B-phase vanadium dioxide by DFT-r2SCAN → net moment 0.33 μB/atom